Calculated properties

## Si(100)-(2×1):H with one H per dimer atom, H2 adsorbed, 1.18 nm² surface unit cell
ωB97M-V//r2SCAN+rVV10 results
remark: not checked against measurements
adsorption energy of the intact molecule, negative when bound: -0.08 eV

## beta-Ga2O3 (C2/m), interstitial Cu
HSE06 results
remark: a lower state may be missing; this method missed its lab check on levels
emission FWHM at 300 K for electron capture in charge state +2: 0.71 eV

## gas-phase dissociative ionization e⁻ + AlH2(iBu) → AlH2⁺ + iBu + 2 e⁻
CCSD(T)//ωB97X-D3(BJ) results
remark: not checked against measurements
0 K thermochemical threshold energy: 10.43 eV

## gas-phase reaction BaI2 → BaI + I
ωB97M(2)//PBE0-D3(BJ) results
remark: not checked against measurements
bond-breaking enthalpy at 298 K: 356.2 kJ mol⁻¹

## wurtzite GaN with 25% Nd on the cation sublattice, no applied stress, one SQS realization with cell contents Ga36Nd12N48
r2SCAN+rVV10 results
remark: not checked against measurements
lattice parameter a: 3.363 Å
c-axis lattice constant: 5.366 Å

## dissociation AlH* → Al* + H* on Al/Co-terminated CoAl(110)
optB88-vdW//rev-vdW-DF2 results
remark: the same calculation in rev-vdW-DF2 missed its lab check
reaction barrier measured from the adsorbed reactant: 0.23 eV

## a-TiO2 (4.1 OH/nm²), reaction [C2H5O]* + Ru(EtCp)2 → EtCp* + [C2H5O]Ru(EtCp) (Ru(EtCp)2 = bis(ethylcyclopentadienyl)ruthenium) at a full inhibitor layer of ethanol (bound by EtOH + OH* → C2H5O* + H2O; 4.1 per nm²), less one molecule per cell,, 1.46 nm² surface unit cell
r2SCAN+rVV10 results
remark: not checked against measurements; one patch of a glass that a learned potential made; the separated products may be too high
ΔE_rxn (separated reactants → separated products): 2.49 eV

## α-quartz SiO2 (P3221), N on O's site next to interstitial F, charge 0, atom: F with 1 N at 1.45 Å, part of the defect
PBEsol ΔSCF on r2SCAN geometries results
remark: such values missed their lab check, which had only other elements
F 1s core-level shift with respect to F_O in the +1 charge state: -3.76 eV

## vacancy of B beside an adatom of H in free-standing monolayer h-BN
rev-vdW-DF2 results
remark: a lower bound, as the guest's own compounds aren't counted; not checked against measurements
formation energy of the neutral defect under B-rich conditions, with μ_H referenced to H2 gas: 7.33 eV
formation energy of the neutral defect under N-rich conditions, with μ_H referenced to H2 gas: 4.78 eV

## elementary step SiHF2* + * → SiHF* + F* on Ir(211)
r2SCAN+rVV10//rev-vdW-DF2 results
remark: not checked against measurements
reaction energy relative to isolated adsorbed species, without coadsorbate interactions: 0.27 eV

## aqueous reaction of H3PO4 with B(OH)F-OSi(OH)3 (a model cluster for borosilicate glass) that breaks the B–O bond, 3 additional explicit water molecules, 1 M etchant, associative mechanism
LC-ωPBE-D3(BJ)/SMD//B3LYP-D4 results
remark: this method missed its lab check
Gibbs free energy of the reactant complex relative to the separated reactants at 25 °C: 22.6 kJ mol⁻¹
Gibbs energy change from the separated reactants to the first intermediate (adduct) at 25 °C: -7.8 kJ mol⁻¹
ΔG(TS2, 2 H transfers) vs. separated reactants at 25 °C: 31.2 kJ mol⁻¹
relative Gibbs energy of the adduct INT2 (25 °C, separated reactants as zero): 30.3 kJ mol⁻¹
Gibbs free energy of TS3 (B-O bond cleavage) relative to the separated reactants at 25 °C: 44.8 kJ mol⁻¹
G_rel of the product complex (25 °C, reference: infinitely separated reactants): 19.6 kJ mol⁻¹

## reaction of [WO2(OH)2(H2O)2] with H⁺ and Cl⁻ in water to give [WO2Cl(OH)(H2O)2] and H2O
DLPNO-CCSD(T)/CBS//B3LYP-D4 plus ωB97M-V/SMD solvation with no outer waters and a literature proton hydration energy results
remark: not checked against measurements, and ωB97M-V/SMD's mean absolute error on binding constants is 8.1 log units
common logarithm of the reaction equilibrium constant at 25 °C: 6.9

## solid Dy(iPr-guan)3, molecular crystal, space group P-1, Z = 2 in the primitive cell
r2SCAN-D4//rev-vdW-DF2 results
remark: the same calculation in rev-vdW-DF2 missed its lab check on differences between like compounds; melting and decomposition are ignored; this method overstates metal-organics' vapor pressures, on average over tenfold
decimal logarithm of the saturated vapour pressure in Pa at 25 °C: -4.0
decimal logarithm of the saturated vapour pressure in Pa at 150 °C: 2.6
decimal logarithm of the saturated vapour pressure in Pa at 200 °C: 4.3
decimal logarithm of the saturated vapour pressure in Pa at 250 °C: 5.6
sublimation point at 1 Torr: 410 K

## neutral Cu atom interacting with a neutral Ge atom in vacuum, lowest-energy electronic solution found, vs. two non-interacting atoms
scalar-relativistic Hartree-Fock results
remark: not checked against measurements
V(r = 2 Å): 0.295 eV

## a-In–Ga–Zn–O with cation ratio In:Ga:Zn = 2:1:1, O atom (bonded to 2 In and 2 Zn; 3.61 Å from the defect) at interstitial H (charge -1; as H on metal; nearest metals Zn at 1.7 Å, In at 1.9 Å, In at 2.6 Å, Zn at 2.7 Å and In at 3.0 Å)
r2SCAN results
remark: not checked against measurements; a learned potential made the glass; usually not the lowest form at this charge; without the cell's charged background, about 0.2 eV higher per unit of positive charge; with the core hole its sign may differ
initial-state chemical shift of the O 1s binding energy from its mean in the defect-free film: -0.20 eV
initial-state contribution to the O 1s binding energy shift, referenced to the same atom with no defect present: -0.08 eV

## α-aluminium oxide (R-3c, rhombohedral), point defect O_i, charge -1, spin 1/2, about C2 symmetry, nucleus: Al with 7 O at 1.85 to 2.14 Å, 1.85 Å from the atom with the most spin, mean of 2 alike
HSE06 results
remark: this charge is never the stable one
e²qQ/h of ²⁷Al: 2.27 MHz
asymmetry parameter of the electric-field-gradient (EFG) tensor: 0.52
∫(ρ↑ − ρ↓) dV over the atom's Voronoi cell: -0.008 electrons
net s-electron spin within the atom's projector augmented-wave sphere: -0.004 electrons
p-projected spin magnetization within the atom's PAW sphere: -0.004 electrons

## reaction Ru(EtCp)(dmpd)(g) + 19 O2(g) → Ru(s) + 14 CO2(g) + 10 H2O(g), dmpd: 2,4-dimethylpentadienyl
ωB97M(2) with measured sublimation enthalpies results
remark: the same calculation in ωB97M-V missed its lab check
heat of reaction at 298 K (ΔH): -81.55 eV

## m-hafnium dioxide, point defect Ti_i, μ_tot(q = +3) = 1 μB, μ_tot(q = +2) = 0 μB
DD-r2SCAN results
remark: the spin is unsure; a lower electronic state was found; such values missed their lab check
emission FWHM at 0 K for electron capture in charge state +3: 0.49 eV

## amorphous InGaZnO4 with a low mass density of 5.53 g cm⁻³, In atom (bonded to 6 O; 3.40 Å from the defect) at interstitial H (charge -1; as H on metal; nearest metals In at 1.8 Å, In at 2.0 Å, In at 3.3 Å, Zn at 3.4 Å and Ga at 3.4 Å)
r2SCAN results
remark: such values missed their lab check, which had only other elements; a learned potential made the glass; usually not the lowest form at this charge; the sign means little, as η is near 1
C_Q(¹¹⁵In): 198 MHz
EFG tensor asymmetry: 0.92

## yttrium platinum arsenide YPtAs (P63/mmc, hexagonal), cell and coordinates from the r²SCAN meta-GGA
r2SCAN + SOC + Boltzmann transport with a constant relaxation time results
remark: the same calculation in r2SCAN missed its lab check on Hall coefficients for a constant mean free path; so anisotropic that a polycrystal's value can lie far from the mean
ordinary low-field Hall coefficient RH for B ∥ a at 295 K (negative for electrons): -5.08 ×10⁻¹⁰ m³/C
low-field ordinary RH (295 K, H ∥ c): 21.6 ×10⁻¹⁰ m³/C
direction-averaged ordinary low-field Hall coefficient RH at 295 K (negative for electrons): 3.82 ×10⁻¹⁰ m³/C

## neutral N atom interacting with a neutral Al atom in vacuum, lowest electronic state found, head-on collision, vs. center-of-mass energy
scalar-relativistic CCSD(T) results
remark: not checked against measurements
distance of closest approach r0 at E = 1000 eV: 0.2974 Å
distance of closest approach r0 at E = 3000 eV: 0.1675 Å

## β-Si3N4(0001) surface with OH and NH densities of 6.0 and 6.0 nm⁻², respectively, reaction O-H* + Mo(C6H6)2 → O-Mo(C6H6)(C6H6·H)*, 10 Pa gas pressure, 1.50 nm² cell
transition-state theory on optB88-vdW//r2SCAN+rVV10 results
remark: r2SCAN+rVV10 missed its lab check on sticking probabilities; a lower path may exist; the slab has a lower form
Ea(from adsorbed state, 250 °C) in the Arrhenius rate law: 1.39 eV
log10 of the rate constant from the adsorbed state in s⁻¹ at 250 °C: -0.8
log10(k_−1/s⁻¹) for the reverse step at 250 °C: 3.8

## layer of adsorbed C2H5 on aluminum-terminated Al3Ti (110), 1.4 nm² surface supercell
r2SCAN+rVV10//rev-vdW-DF2 results
remark: not checked against measurements; the surface itself rearranges; may be far too high, as forms that rebuild the surface were set aside
E_f per adsorbate at 8.6 nm⁻² (average, referenced to CH4(g) and H2(g)): 1.74 eV

## single Mo atom on suspended single-layer GaSe with one V_Se in the top face
HSE06+rVV10 on r2SCAN+rVV10 geometries results
remark: not checked against measurements; the top is a crossing of two electronic states; leaving the opening costs more
through-plane migration barrier across the sheet from the deepest site: 4.12 eV

## the gas-phase ion-pair formation e⁻ + Ir(acac)3 → Ir(acac)2⁺ + acac⁻ + e⁻, acac: acetylacetonato
B2GP-PLYP-D3(BJ)//ωB97X-D3(BJ) results
remark: not checked against measurements
0 K thermochemical threshold energy: 7.61 eV

## t-phase ZrO2 (P42/nmc) with 12.5% Dy (cation-site basis) and 3.12% compensating O vacancies (O-site basis), no applied stress, one SQS realization with cell contents Zr28Dy4O62
PBEsol results
remark: not checked against measurements
smallest pseudocubic lattice constant: 5.115 Å
intermediate axis length of the pseudocubic unit cell: 5.116 Å
pseudocubic long-axis length: 5.143 Å

## ring-C6 adsorbed on Co/Si-terminated CoSi(100), ring-C6: a ring of bare carbon atoms
rev-vdW-DF2 results
remark: the surface itself rearranges
net QTAIM charge on the adsorbate: -3.17 e
ΔΦ upon adsorption (1 adsorbate per 1.17 nm²): 0.25 eV
top harmonic vibrational frequency of the adsorbed species: 1264 1/cm

## B1 yttrium monotelluride, cell and coordinates from the r²SCAN meta-GGA
LAK + Boltzmann transport with a constant mean free path results
remark: not checked against measurements; without dispersion, so weakly bound layers or chains may lie too far apart; the lattice has imaginary phonons at 295 K in one or more functionals
three-axis average of the transverse orbital MR at a field-mean free path product of 100 T nm: 0.89 %
three-axis average of the transverse orbital MR at a field-mean free path product of 1000 T nm: 14 %
longitudinal orbital MR (three-axis average, field × mean free path = 100 T nm): 0.59 %
longitudinal orbital MR (three-axis average, field × mean free path = 1000 T nm): 4.0 %

## ZrO2:(In,Ta) in the polar Pca2₁ phase, on 6.25% and 6.25% of cation sites respectively, cell relaxed to zero stress, single Zr28In2Ta2O64 SQS, lowest-energy polarization inversion path found with no imposed uniformity, 32 f.u.
HSE06 on r2SCAN+rVV10 geometries results
remark: not checked against measurements
activation barrier for ferroelectric switching: 37.1 meV per formula unit

## Al in place of one Si atom 1.4 Å below the Si-terminated MnP-type RhSi(011) surface, axes b < a < c
r2SCAN+rVV10 on rescaled rev-vdW-DF2 geometries results
remark: the same calculation in rev-vdW-DF2 missed its lab check on pure metals
ΔE_sub (Al from Al(s), Si to Si(s)): 0.43 eV
segregation energy E_seg with respect to the same type of site at a depth of 4.2 Å (negative if this site is favoured): 0.15 eV

## electron-impact ion-pair formation from gas-phase PtF4 giving PtF3⁺ and F⁻
ωB97M-V//ωB97X-D3(BJ) results
remark: not checked against measurements; a ground state's spin is unsure
0 K thermochemical threshold energy: 11.29 eV

## neutral K atom interacting with a neutral Br atom in vacuum, lowest-energy state found, μ > 0 for Br(δ+) polarity
scalar-relativistic r2SCAN results
electric dipole moment μ(r = 0.2 Å): 0.58 D
electric dipole moment μ(r = 0.25 Å): -1.59 D
electric dipole moment μ(r = 0.3 Å): -2.60 D
electric dipole moment μ(r = 0.35 Å): -2.96 D
electric dipole moment μ(r = 0.4 Å): -3.44 D
electric dipole moment μ(r = 0.45 Å): -0.99 D